DFT results

Within r2SCAN, Y4Ti3SnO14 (#166) is found to have a mean Bader charge on yttrium atoms of 2.27 e, a mean Bader charge on titanium atoms of 2.39 e, a mean Bader charge on tin atoms of 2.59 e and a mean Bader charge on oxygen atoms of -1.35 e.

Within r2SCAN, CaY4Se5 (#87) is found to have a mean Bader charge on calcium atoms of 1.41 e, a mean Bader charge on yttrium atoms of 1.70 e and a mean Bader charge on selenium atoms of -1.65 e.

Pt2TlSn (Pmmn) was studied in r2SCAN, where its mean Bader charge on platinum atoms equals -0.74 e, its mean Bader charge on thallium atoms equals 0.46 e and its mean Bader charge on tin atoms equals 1.02 e.

Ti5Fe4Pt (#123) was studied in r2SCAN, where its mean Bader charge on titanium atoms equals 1.27 e, its mean Bader charge on iron atoms equals -1.20 e and its mean Bader charge on platinum atoms equals -1.55 e.

RhPTe (#29) was studied in r2SCAN, where its mean Bader charge on rhodium atoms equals -0.06 e, its mean Bader charge on phosphorus atoms equals -0.09 e and its mean Bader charge on tellurium atoms equals 0.15 e.

Na3NbSe4 (#215) was studied in r2SCAN+rVV10, where its mean Bader charge on sodium atoms equals 0.86 e, its mean Bader charge on niobium atoms equals 1.69 e and its mean Bader charge on selenium atoms equals -1.07 e.

Within r2SCAN, Ba2Zn6Ge3 (P-62m) is found to have a mean Bader charge on barium atoms of 1.23 e, a mean Bader charge on zinc atoms of 0.04 e and a mean Bader charge on germanium atoms of -0.89 e.

Within r2SCAN, Ba3Pt4Ge4 (#71) is found to have a mean Bader charge on barium atoms of 1.30 e, a mean Bader charge on platinum atoms of -0.97 e and a mean Bader charge on germanium atoms of -0.01 e.

Within r2SCAN, Ba8IrPd3 (#21) is found to have a mean Bader charge on barium atoms of 0.87 e, a mean Bader charge on iridium atoms of -1.93 e and a mean Bader charge on palladium atoms of -1.59 e.

Within r2SCAN, Ba3Bi2RuO9 (P-1) is found to have a mean Bader charge on barium atoms of 1.60 e, a mean Bader charge on bismuth atoms of 2.13 e, a mean Bader charge on ruthenium atoms of 2.09 e and a mean Bader charge on oxygen atoms of -1.24 e.

Within r2SCAN, ScMgCoPt (#216) is found to have a mean Bader charge on scandium atoms of 1.58 e, a mean Bader charge on magnesium atoms of 1.58 e, a mean Bader charge on cobalt atoms of -0.78 e and a mean Bader charge on platinum atoms of -2.39 e.

Within r2SCAN, Hf2IrSi2 (#71) is found to have a mean Bader charge on hafnium atoms of 1.56 e, a mean Bader charge on iridium atoms of -2.24 e and a mean Bader charge on silicon atoms of -0.44 e.

Within r2SCAN, LaMgGa (#62) is found to have a mean Bader charge on lanthanum atoms of 1.12 e, a mean Bader charge on magnesium atoms of 0.93 e and a mean Bader charge on gallium atoms of -2.05 e.

Hg(AsF6)F (P21/c) was studied in r2SCAN+rVV10, where its mean Bader charge on mercury atoms equals 1.43 e, its mean Bader charge on arsenic atoms equals 3.27 e and its mean Bader charge on fluorine atoms equals -0.67 e.

Fr2Cu2TiS4 (#132) was studied in r2SCAN+rVV10, where its mean Bader charge on francium atoms equals 0.81 e, its mean Bader charge on copper atoms equals 0.48 e, its mean Bader charge on titanium atoms equals 1.71 e and its mean Bader charge on sulfur atoms equals -1.07 e.

Within r2SCAN+U, LiAgMnCl6 (#163) is found to have a mean Bader charge on lithium atoms of 0.91 e, a mean Bader charge on silver atoms of 0.77 e, a mean Bader charge on manganese atoms of 1.64 e and a mean Bader charge on chlorine atoms of -0.55 e.

Within r2SCAN, Hf4Fe5Al (#123) is found to have a mean Bader charge on hafnium atoms of 1.26 e, a mean Bader charge on iron atoms of -1.29 e and a mean Bader charge on aluminum atoms of 1.40 e.

V2FeNi6 (#12) was studied in r2SCAN, where its mean Bader charge on vanadium atoms equals 1.06 e, its mean Bader charge on iron atoms equals 0.02 e and its mean Bader charge on nickel atoms equals -0.36 e.

Th2GeSe (#166) was studied in r2SCAN+rVV10, where its mean Bader charge on thorium atoms equals 1.74 e, its mean Bader charge on germanium atoms equals -1.97 e and its mean Bader charge on selenium atoms equals -1.51 e.

Within r2SCAN+U+rVV10, K2InCrBr6 (P21/c) is found to have a mean Bader charge on potassium atoms of 0.86 e, a mean Bader charge on indium atoms of 0.83 e, a mean Bader charge on chromium atoms of 1.45 e and a mean Bader charge on bromine atoms of -0.67 e.

Within r2SCAN, CaMg2BiN (P4/mmm) is found to have a mean Bader charge on calcium atoms of 1.36 e, a mean Bader charge on magnesium atoms of 1.63 e, a mean Bader charge on bismuth atoms of -2.22 e and a mean Bader charge on nitrogen atoms of -2.40 e.

Within r2SCAN+rVV10, Ba4SbOTe (#63) is found to have a mean Bader charge on barium atoms of 1.25 e, a mean Bader charge on antimony atoms of -1.98 e, a mean Bader charge on oxygen atoms of -1.48 e and a mean Bader charge on tellurium atoms of -1.54 e.

ScGeSbO6 (#102) was studied in r2SCAN, where its mean Bader charge on scandium atoms equals 2.15 e, its mean Bader charge on germanium atoms equals 2.58 e, its mean Bader charge on antimony atoms equals 3.09 e and its mean Bader charge on oxygen atoms equals -1.30 e.

CsAgHfBr6 (P-31c) was studied in r2SCAN+rVV10, where its mean Bader charge on cesium atoms equals 0.88 e, its mean Bader charge on silver atoms equals 0.55 e, its mean Bader charge on hafnium atoms equals 2.34 e and its mean Bader charge on bromine atoms equals -0.63 e.